Computed values

At the PBEsol on HSE06 geometries level, Ru on Ga's site in zinc-blende GaP (space group F-43m) (charge -1, spin 1, about C3v symmetry, nucleus: P with 1 Ru at 2.30 Å and 3 Ga at 2.33 to 2.37 Å, 2.3 Å from the atom with the most spin, mean of 3 alike) (remark: the ground state is unsure; the isotropic part lacks core polarization; in a test radical the isotropic part was over 25% off the all-electron value) shows an isotropic component of the phosphorus-31 hyperfine tensor of 50.4 MHz and a dipolar ³¹P hyperfine coupling T (A∥ = A_iso + 2T) of 12.6 MHz.